Calculated properties

Cd6Se5Te in R3, neutral Se monovacancy (site 3 of 3), 24-atom cell / DFT (PBEsol) / mean outward NN displacement Δr around the defect -0.335 Å / largest host-atom relaxation distance 0.727 Å
RuGe in Pm-3m, neutral Ru monovacancy, 32-atom cell / DFT (PBE) / mean outward NN displacement Δr around the defect -0.046 Å / largest host-atom relaxation distance 0.046 Å